With r2SCAN+rVV10, we obtain for Cl₈Cs₃LiMg₂ (space group P-3m1, trigonal) an electron effective mass of 0.44 mₑ.